First-principles data

Within r2SCAN molecular dynamics, one impact of a neutral 5 eV H atom on bare W(110) (incident along the normal, on a line that passes 0.87 Å from W at the top and 0.84 Å from W 2.1 Å below the top, slab at 0 K, depths below the host's highest atom, negative above it) (remark: one trajectory, not a mean; leaves out the loss to the electrons, which may be larger) is found to have an E_kin,proj(t = 9.5 fs) of 6.16 eV, an E_kin,proj(t = 11.5 fs) of 4.68 eV, an E_kin,proj(t = 16.7 fs) of 7.03 eV, an E_kin,proj(t = 21.9 fs) of 6.23 eV, an E_kin,proj(t = 29.7 fs) of 5.08 eV and an E_kin,proj(t = 35.8 fs) of 4.91 eV.

Within r2SCAN molecular dynamics, one impact of a neutral 50 eV Ar atom on a-SiO2 with F (reconstructed) (incidence angle 0°, b = 0.81 Å from the topmost F and b = 1.47 Å from Si 1.3 Å below the top, T_slab = 0 K, depth below the uppermost host atom, negative above) (remark: the total energy wasn't well conserved; one trajectory, not a mean; a learned potential made the glass) is found to have an E_kin,proj(t = 0.8 fs) of 50.00 eV, an E_kin,proj(t = 5 fs) of 49.86 eV, an E_kin,proj(t = 9.2 fs) of 48.21 eV, an E_kin,proj(t = 13.6 fs) of 38.53 eV, an E_kin,proj(t = 16.6 fs) of 28.90 eV and an E_kin,proj(t = 18.9 fs) of 25.23 eV.